aqueous Si-O scission with H3PO4 as the etching species (Si(OSiH3)(OH)2-OSiH3 cluster for SiO2), 6 extra explicit H2O, [etchant] = 1 M, associative pathway
functional: ωB97M-V/SMD//B3LYP-D4
remark: this method missed its lab check
electronic energy of the product complex relative to the separated reactants: -47.9 kJ/mol

the aqueous cleavage of the Si-N bond of Si(NH2)3-NH2 (a cluster model of silicon nitride) by OH⁻, 4 further explicit waters, etchant at 1 mol/L, associative path
functional: ωB97M-V/SMD//B3LYP-D4
remark: this method missed its lab check
electronic energy of the product complex relative to the separated reactants: -104.0 kJ/mol